## CaMnF6 (calcium manganese fluoride) (space group C2/m)
DFT-HSE06 results
theoretical band gap: 5.6 eV

## GaSbO4 (space group C2/m)
DFT-HSE06 results
theoretical band gap: 3.3 eV

## γ-PdCl2 (space group P21/c), 2D sheet, 1 ML
DFT-HSE06 results
theoretical band gap: 2.5 eV

## La-Ag-Cu compound La2AgCu, (110)-oriented slab, about 8 Å thick, with magnesium in place of the outermost silver
DFT-HSE06 results
theoretical band gap: 0.0 eV

## YCuO3 (yttrium copper oxide) (space group Pnma), (100) slab, film 9.3 angstroms in thickness
DFT-HSE06 results
theoretical band gap: 1.7 eV

## Sc-Cu-Ga compound Sc2CuGa2 (space group P4/mbm)
DFT-r2SCAN results
theoretical band gap: 0.0 eV

## Tl2GeF6 (space group P-3m1)
HSE12 results
theoretical band gap: 6.3 eV

## Cr-Mn-Al compound CrMnAl2 (space group P4mm), (110) slab, film 4.1 angstroms in thickness
HSEsol results
theoretical band gap: 0.0 eV

## ZrNiB4 (zirconium nickel boride) (space group Cmmm)
AM05 results
theoretical band gap: 0.0 eV

## Ni-Cu-Al compound NiCuAl2 (space group R3m), (11-20) slab, film 4.1 angstroms in thickness
DFT-PBEsol results
theoretical band gap: 0.0 eV

## SnZrBr6 (space group R-3)
HISS results
theoretical band gap: 2.8 eV

## CsCaSbCl6 (space group P312), (11-20) surface, 3.5 Å film
HSE12 results
theoretical band gap: 3.6 eV